Simulation summary

Formula	Case	Functional	Remark	Intrinsic-atomic-orbital (IAO) charge of C (ground state) [e]
a-Al2O3 on a-InGaZnO4	added C atom (bonded to 3 O at 1.23 to 1.31 Å; 2.1 Å into the amorphous InGaZnO4 from the interface) at C on O's site with added H (charge +7; 2.8 Å into the amorphous InGaZnO4 from the interface) in a stack	HSE	one small model of the interface; includes a wider rearrangement of the stack; an unsure alignment; atoms move off their sites	0.71